With r2SCAN+rVV10, we obtain for Au1 O8 Se2 Tl1 [C2/m] a computed V(dE_g/dV) of 4.21 eV, a hydrostatic pressure coefficient of Eg of -134.8 meV per GPa and a computed direct-gap volume deformation potential aV of 4.30 eV.

Calculations on Ga2 I4 Sr1 [I4/mmm] with r2SCAN+rVV10 yield a computed V(dE_g/dV) of 4.75 eV, a hydrostatic pressure coefficient of Eg of -272.1 meV per GPa and a computed direct-gap volume deformation potential aV of 4.75 eV.

Calculations on PdZr3S6 [P31m] with DFT-r2SCAN yield a computed V(dE_g/dV) of 1.49 eV, a hydrostatic pressure coefficient of Eg of -29.6 meV per GPa and a computed direct-gap volume deformation potential aV of 3.82 eV.